Computed values

- CaAlB3O7 (Cmme): r²SCAN Fröhlich αe 3.32, large electron polaron binding energy 275.3 meV, electron large-polaron effective mass 1.974 m₀, high-frequency dielectric constant ε∞ used in the polaron model 3.00, zero-frequency permittivity ε(0) used in polaron modelling 11.1, ⟨ħω_LO⟩ 79 meV